Computed values

We ran DFT-r2SCAN on the (1 1 1) surface plane of GeNi4P (Pnma) (spin polarisation off) and found that its surface energy σ is 1.39 J m⁻².
When the (0 1 0) surface plane of Ir2MoNb2Pt6Ta (Pmm2) is calculated with DFT-r2SCAN, the surface energy σ is 2.42 J m⁻².
When the (0 1 2) surface plane of AgHgITe (Pmma) is calculated with r2SCAN+rVV10, the surface energy σ is 0.33 J m⁻².
We ran DFT-r2SCAN on the (0001) surface plane of layered hexagonal MgMoN2 (remark: may be polar) and found that its surface energy σ is 3.62 J m⁻².
When the (10-14) surface plane of beta-B2Mo (R-3m) is calculated with DFT-r2SCAN, the surface energy σ is 2.40 J m⁻².
When the (0001) surface plane of As2PbSrZn (R-3m) is calculated with r2SCAN+rVV10, the surface energy σ is 0.23 J m⁻².
When the (1 1 4) surface plane of Al4CoGaNiZr (I4mm) is calculated with DFT-r2SCAN, the surface energy σ is 1.76 J m⁻².
We ran r2SCAN+rVV10 on the (2 0 -1) surface plane of Ba4Sb2Te (Cc) and found that its surface energy σ is 0.63 J m⁻².
When the (1 1 0) surface plane of BiLuO4 (P2/c) is calculated with DFT-r2SCAN, the surface energy σ is 1.06 J m⁻².
When the (2-1-11) surface plane of Ir2Pt6V (P-31m) is calculated with DFT-r2SCAN, the surface energy σ is 1.79 J m⁻².
When the (111) surface of Co2ZrGe (Fm-3m) is calculated with DFT-r2SCAN, the surface energy σ is 2.31 J m⁻².
When the (12-30) surface plane of Cl3LiPb3Se4Si (P63) is calculated with DFT-r2SCAN (remark: perhaps lowered by a distortion), the surface energy σ is 0.28 J m⁻².
When the (1 0 0) surface plane of AgCdGaTe3 (Cm) is calculated with DFT-r2SCAN (remark: may be polar), the surface energy σ is 0.31 J m⁻².
We ran DFT-r2SCAN on the (1 0 -1) surface plane of BiO3Sr (P21/c) and found that its surface energy σ is 0.73 J m⁻².
When the (10-13) surface plane of ClGaS (P3c1) is calculated with r2SCAN+D4, the surface energy σ is 0.29 J m⁻².
We ran r2SCAN+rVV10 on the (110) surface of CaY3MgInSe8 (Pmc21) and found that its surface energy σ is 0.71 J m⁻².
We ran DFT-r2SCAN on the (0 1 0) surface plane of Ag3GaKO12Ta3 (P21/m) and found that its surface energy σ is 0.86 J m⁻².
When the (2 0 1) surface plane of LaNi8PrRu2 (Pmmm) is calculated with DFT-r2SCAN, the surface energy σ is 1.86 J m⁻².
When the (0 0 1) surface plane of Cu10Ge4NiZn (P21/m) (spin polarisation off) is calculated with DFT-r2SCAN, the surface energy σ is 0.98 J m⁻².
We ran DFT-r2SCAN on the (1 0 1) surface plane of GeSc2Se (I41/amd) and found that its surface energy σ is 0.95 J m⁻².
When the (01-13) surface plane of 1T-SiTe2 (P-3m1) is calculated with r2SCAN+D4, the surface energy σ is 0.14 J m⁻².
We ran DFT-r2SCAN on the (1 0 0) surface plane of CoGe3La (I4mm) (spin polarisation off) and found that its surface energy σ is 1.05 J m⁻².
When the (30-32) surface of InGaTeO6 (P321) is calculated with DFT-r2SCAN, the surface energy σ is 1.41 J m⁻².
We ran DFT-r2SCAN on the (10-10) surface plane of AsBO5Sr (P31) and found that its surface energy σ is 0.63 J m⁻².